AuPbBi (space group F-43m) by r2SCAN (remark: doubtful) -> ΔE (vs. P3m1 phase) -13.65 meV per atom
TeAsI (space group P2$_{1}$/m) by RPA@r2SCAN -> ΔE (vs. P3m1 phase) -9.29 meV per atom
mercury sulfide (space group P4$_{2}$/mnm) by r2SCAN -> ΔE (vs. P3m1 phase) 31.36 meV per atom
zinc-blende tin carbide by WC -> ΔE (vs. P3m1 phase) 1.45 meV per atom
B4 magnesium sulfide, B4-type starting model by r2SCAN -> ΔE (vs. P3m1 phase) -6.63 meV per atom
PbHgSe2 (space group Pnma) by HSE06 (remark: doubtful: it includes the strain energy of another functional's geometry) -> ΔE (vs. P3m1 phase) 10.64 meV per atom
4H-silicon carbide (space group P6$_{3}$mc), initial space group P63mc by Tersoff (force field) -> ΔE (vs. P3m1 phase) 0.00 meV per atom
copper(I) hexafluoroantimonate (space group P$\bar{3}$1c) by LDA+U (remark: doubtful: it includes the strain energy of another functional's geometry) -> ΔE (vs. P3m1 phase) -113.9 meV per atom